{"formula": "SbSe2", "sg": "R-3m, rhombohedral", "xc": "r2SCAN+rVV10", "ρλ along the worst axis [×10⁻¹⁶ Ω m²]": 54.5}
{"formula": "TiNiPt2", "sg": "I4/mmm", "xc": "r2SCAN meta-GGA", "principal component of the electric field gradient at the titanium site [×10²¹ V/m²]": -2.24, "Ti quadrupolar asymmetry parameter ηQ": 0.00, "Ti quadrupolar coupling magnitude [MHz]": 13.4, "highest zero-field quadrupole resonance frequency of the Ti nuclei [MHz]": 2.87, "principal component of the electric field gradient at the nickel site [×10²¹ V/m²]": -4.77, "Ni quadrupolar asymmetry parameter ηQ": 0.00}
{"formula": "SrBi6O4(PO4)4", "sg": "P-1", "xc": "r2SCAN shifted to the HSE06 gap", "energy at which direct absorption first reaches 1 per micrometre [eV]": 5.02, "computed onset–gap separation (E_onset − E_gap) [eV]": 0.09, "energy at which direct absorption first reaches 10 per micrometre [eV]": 5.23, "coefficient of direct absorption for 589 nm light [per μm]": 0.00, "limiting efficiency of a 0.5-micrometre-thick solar cell based on the direct absorption spectrum [%]": 0.0}
{"formula": "intermetallic Ga5Al", "sg": "Cmmm, orthorhombic", "xc": "r2SCAN meta-GGA", "spectral extent of optical hyperbolicity [eV]": 0.00, "⟨ε2^inter⟩ (800–2500 nm)": 69}
{"formula": "EuGdAgTe3 (europium gadolinium silver telluride)", "sg": "P2_1/m, monoclinic", "xc": "r2SCAN+rVV10", "principal component of the electric field gradient at the gadolinium site [×10²¹ V/m²]": -3.17, "Gd quadrupolar asymmetry parameter ηQ": 0.47, "Gd quadrupolar coupling magnitude [MHz]": 97.2, "highest zero-field quadrupole resonance frequency of the Gd nuclei [MHz]": 50.4}
{"formula": "intermetallic Ca4Pt", "sg": "Cmce, orthorhombic", "xc": "r2SCAN+rVV10", "Pt 5d PDOS per atom integrated over occupied states": 9.6, "normalized first moment of the occupied Pt 5d projected density of states about EF [eV]": -3.30}
{"formula": "intermetallic Pd3Pt3Au2", "sg": "C2/m, monoclinic", "xc": "r2SCAN meta-GGA", "ρλ along the worst axis [×10⁻¹⁶ Ω m²]": 9.72, "current spin polarisation P [%]": 4}
{"formula": "Sr2ZnBiSb (strontium zinc bismuth antimonide)", "sg": "Cmc2_1, orthorhombic", "xc": "r2SCAN+rVV10 shifted to the HSE06 gap", "refractive index along the a axis at 589 nm": 4.26, "index of refraction for b-polarized light (589 nm)": 4.01, "refractive index n in the crystallographic c direction at λ = 589 nm": 4.21}
{"formula": "Rb2HgMnBr6 (rubidium mercury manganese bromide)", "sg": "C2/m, monoclinic", "xc": "HSE06 hybrid DFT", "magnitude of the largest Mn magnetic moment within atomic spheres [μB]": 4.52}
{"formula": "MgCo4(P2O7)4", "sg": "P1", "xc": "r2SCAN+U shifted to the HSE06 gap", "n (λ = 589 nm, E at 44° to a)": 2.18, "n (λ = 589 nm, E at 46° to b)": 2.36, "n(589 nm) at 23° from c": 2.64}
{"formula": "intermetallic LaGa2Al", "sg": "C2/m, monoclinic", "xc": "r2SCAN meta-GGA", "DOS at the Fermi level [per eV per atom]": 0.16}
{"formula": "Cd4BeSe5 (cadmium beryllium selenide)", "sg": "I-4, tetragonal", "xc": "GW (G₀W₀@r2SCAN)", "computed minimum direct band gap [eV]": 2.23, "QP weight at the VBM": 0.78, "renormalisation factor Z at the conduction-band minimum": 0.81, "computed band gap including spin-orbit coupling [eV]": 2.12, "computed minimum direct band gap with spin-orbit coupling [eV]": 2.12}
{"formula": "PrZn2", "sg": "Imma", "xc": "r2SCAN meta-GGA", "elastic modulus c44 [GPa]": 19.9, "elastic modulus c55 [GPa]": 34.8, "elastic modulus c66 [GPa]": 18.4}
{"formula": "Sr6Mn2RuO12", "sg": "C2/m", "xc": "r2SCAN+U", "Ru quadrupolar coupling magnitude [MHz]": 5.16, "highest zero-field quadrupole resonance frequency of the Ru nuclei [MHz]": 1.37}
{"formula": "intermetallic FePd15Sn4", "sg": "P4/mmm, tetragonal", "xc": "r2SCAN meta-GGA", "computed band gap including spin-orbit coupling [eV]": 0.00}
{"formula": "Ru2GeSi", "sg": "P4/mmm", "xc": "r2SCAN meta-GGA", "elastic shear modulus [GPa]": 100, "Young's modulus (Y) [GPa]": 266, "Poisson's ratio ν": 0.33, "crystallographic density Dx [g/cm^3]": 9.67, "hydrostatic bulk modulus [GPa]": 256, "elastic anisotropy index Aᵁ": 0.99}